Computed values

[PBE] orthorhombic Co2Sm2DyP2 in Pbcm (remark: 4f levels left out): calculated band gap on the k-point mesh, which may exceed the true gap (0 if below 0.1 eV) = 0.00 eV
[PBEsol] rhombohedral Al2Cu2Co in R3m: net magnetization = 0.21 μB/atom
[LAK] trigonal Al4Cu3Co in P3m1: density of states within about 0.2 eV of the Fermi energy = 0.350 states/eV per atom, spin polarisation in the vicinity of the Fermi level = -15.22 %, maximum site-projected spin moment = 1.738 Bohr magnetons
[revPBE] TiCu in P4/mmm: avg. Fermi velocity vF = 2.984 10⁵ m/s, maximum site-projected spin moment = 0.571 Bohr magnetons